{"compound": "bare W(110)", "system": "reaction Zr(NMe2)4 → Zr(NMe2)3* + NMe2* (Zr(NMe2)4 = tetrakis(dimethylamido)zirconium) at a full inhibitor layer of (dimethylamino)trimethylsilane (bound by SiMe3(NMe2) → SiC5H14N* + ½ H2; 2.0 per nm²), 1.48 nm² cell, gas at 10 Pa", "method": "transition-state theory on r2SCAN+rVV10", "remark": "not checked against measurements; other bonds change too; the inhibitors move aside, over an unknown barrier; with estimated vibrations", "log10 of the attempt frequency for reaction from the adsorbed state in s⁻¹ at 250 °C": 8.4, "log10 of the forward rate constant from the adsorbed state (s⁻¹) at 250 °C": -2.7}
{"compound": "pristine Cu(110)", "system": "reaction [C4H9S]* + Hf(NMe2)4 → NMe2* + [C4H9S]Hf(NMe2)3 (Hf(NMe2)4 = tetrakis(dimethylamido)hafnium) at a full inhibitor layer of butanethiol (bound by BuSH → C4H9S* + ½ H2; 5.6 per nm²), less one molecule per cell,, 1.08 nm² cell, gas at 10 Pa", "method": "transition-state theory on r2SCAN+rVV10", "remark": "not checked against measurements; a higher saddle may lie on the way; a surface atom is drawn up, over an unknown barrier; an inhibitor lifts off the surface, over an unknown barrier; from a constrained structure, not a true saddle; the true top may be higher; with estimated vibrations", "log10 of the attempt frequency for reaction from the adsorbed state in s⁻¹ at 250 °C": 9.9, "log10 of the forward rate constant from the adsorbed state (s⁻¹) at 250 °C": -14.6}
{"compound": "a-Si3N4 slab terminated by NH2 (4.3 nm⁻²) and NH (4.3 nm⁻²)", "system": "reaction [C2H3O2]* + Mo(NMe2)4 → NMe2* + [C2H3O2]Mo(NMe2)3 (Mo(NMe2)4 = tetrakis(dimethylamido)molybdenum) at a full inhibitor layer of acetic acid (bound by AcOH + NH2* → C2H3O2* + NH3; 4.3 per nm²), less one molecule per cell,, 1.16 nm² cell, gas at 10 Pa", "method": "transition-state theory on r2SCAN+rVV10", "remark": "not checked against measurements; an unconfirmed saddle; its edge-sharing tetrahedra may be unusually reactive; one patch of a glass that a learned potential made; the slab has a lower form; with estimated vibrations", "log10 of the attempt frequency for reaction from the adsorbed state in s⁻¹ at 250 °C": 9.8, "log10 of the forward rate constant from the adsorbed state (s⁻¹) at 250 °C": -11.5}
{"compound": "a-SiO2 with an OH site density of 4.1 sites/nm²", "system": "reaction Ru(acac)2(CO)2 → Ru(acac)2(CO)* + CO (Ru(acac)2(CO)2 = bis(acetylacetonato)dicarbonylruthenium) at a full inhibitor layer of acetic acid (bound by AcOH + OH* → C2H3O2* + H2O; 3.4 per nm²), less one molecule per cell,, 1.45 nm² cell, gas at 10 Pa", "method": "transition-state theory on r2SCAN+rVV10", "remark": "not checked against measurements; one patch of a glass that a learned potential made; the slab has a lower form; with estimated vibrations", "log10 of the attempt frequency for reaction from the adsorbed state in s⁻¹ at 250 °C": 11.0, "log10 of the forward rate constant from the adsorbed state (s⁻¹) at 250 °C": -9.4}
{"compound": "a-Al2O3 with an OH site density of 7.2 sites/nm²", "system": "reaction O-H* + MoO2Cl2 → O-MoO2Cl* + HCl at a full inhibitor layer of aniline (bound by aniline + OH* → C6H6N* + H2O; 4.5 per nm²), 1.11 nm² cell, gas at 10 Pa", "method": "transition-state theory on r2SCAN+rVV10", "remark": "not checked against measurements; an unconfirmed saddle; one patch of a glass that a learned potential made; the slab has a lower form; with estimated vibrations", "log10 of the attempt frequency for reaction from the adsorbed state in s⁻¹ at 400 °C": 12.4, "log10 of the forward rate constant from the adsorbed state (s⁻¹) at 400 °C": -1.3}
{"compound": "pristine Mo(110)", "system": "reaction Si(nBu)(OH)3 → Si(nBu)(OH)2* + OH* (Si(nBu)(OH)3 = butyltrihydroxysilane), 1.12 nm² cell, gas at 10 Pa", "method": "transition-state theory on r2SCAN+rVV10", "remark": "this method missed its lab check on sticking probabilities", "log10 of the attempt frequency for reaction from the adsorbed state in s⁻¹ at 250 °C": 13.1, "log10 of the forward rate constant from the adsorbed state (s⁻¹) at 250 °C": 11.5}
{"compound": "pristine Co(0001)", "system": "reaction HfCl4 → HfCl3* + Cl* at a full inhibitor layer of acetic acid (bound by AcOH → C2H3O2* + ½ H2; 6.8 per nm²), 1.47 nm² cell, gas at 10 Pa", "method": "transition-state theory on r2SCAN+rVV10", "remark": "not checked against measurements; from a constrained structure, not a true saddle; the inhibitors move aside, over an unknown barrier; the top may be a constrained point on the way into the layer; with estimated vibrations", "log10 of the attempt frequency for reaction from the adsorbed state in s⁻¹ at 250 °C": 12.1, "log10 of the forward rate constant from the adsorbed state (s⁻¹) at 250 °C": 7.3}
{"compound": "Cu2O(100) with 5.6 bridging OH per 100 Å² (model for the native oxide on copper)", "system": "reaction O-H* + RuO4 → O* and (RuO4·H)*, 1.43 nm² cell, gas at 10 Pa", "method": "transition-state theory on r2SCAN+rVV10", "remark": "this method missed its lab check on sticking probabilities; an electron probably moves on adsorption", "log10 of the attempt frequency for reaction from the adsorbed state in s⁻¹ at 250 °C": 11.5, "log10 of the forward rate constant from the adsorbed state (s⁻¹) at 250 °C": 6.5}
{"compound": "pristine Ru(0001)", "system": "reaction [C4H10O3P]H* + Hf(MeCp)2Me(OMe) → [C4H10O3P]Hf(MeCp)2(OMe)* + CH4 (Hf(MeCp)2Me(OMe) = methoxo(methyl)bis(methylcyclopentadienyl)hafnium) at a full inhibitor layer of butylphosphonic acid (bound by BuPO3H2 → PC4H10O3* + ½ H2; 5.7 per nm²), less one molecule per cell,, 1.57 nm² cell, gas at 10 Pa", "method": "transition-state theory on r2SCAN+rVV10", "remark": "not checked against measurements; from a constrained structure, not a true saddle; the reference layer relaxed to a lower form; with estimated vibrations", "log10 of the attempt frequency for reaction from the adsorbed state in s⁻¹ at 250 °C": 10.5, "log10 of the forward rate constant from the adsorbed state (s⁻¹) at 250 °C": -26.0}
{"compound": "a-WO3 with 4.1 OH/nm² (W native oxide model)", "system": "reaction O-H* + Hf(NMe2)4 → O-Hf(NMe2)3* + HNMe2 (with further changes of bonds; Hf(NMe2)4 = tetrakis(dimethylamido)hafnium), 1.46 nm² cell, gas at 10 Pa", "method": "transition-state theory on r2SCAN+rVV10", "remark": "this method missed its lab check on sticking probabilities; an upper limit; from a constrained structure, not a true saddle; one patch of a glass that a learned potential made; with estimated vibrations", "log10 of the attempt frequency for reaction from the adsorbed state in s⁻¹ at 250 °C": 12.2, "log10 of the forward rate constant from the adsorbed state (s⁻¹) at 250 °C": 5.4}
{"compound": "bare (100) face of TiN", "system": "reaction BuNH2 → C4H10N* + H* (by C-H scission, with the H going to the surface's N; BuNH2 = butylamine), 1.16 nm² cell, gas at 10 Pa", "method": "transition-state theory on r2SCAN+rVV10", "remark": "this method missed its lab check on sticking probabilities; with estimated vibrations", "log10 of the attempt frequency for reaction from the adsorbed state in s⁻¹ at 250 °C": 12.7, "log10 of the forward rate constant from the adsorbed state (s⁻¹) at 250 °C": 1.2}
{"compound": "wurtzite-structure (B4) CoO(0001) with 5.7 bridging OH per nm², standing in for the native oxide of cobalt", "system": "reaction HfCp(OMe)3 → Hf(C5H5)(OMe)2* + OMe* (HfCp(OMe)3 = (cyclopentadienyl)trimethoxohafnium), 1.40 nm² cell, gas at 10 Pa", "method": "transition-state theory on r2SCAN+rVV10", "remark": "this method missed its lab check on sticking probabilities; includes a rearrangement of the surface; other bonds change too; the saddle may be that of another motion; with estimated vibrations", "log10 of the attempt frequency for reaction from the adsorbed state in s⁻¹ at 250 °C": 13.5, "log10 of the forward rate constant from the adsorbed state (s⁻¹) at 250 °C": 8.9}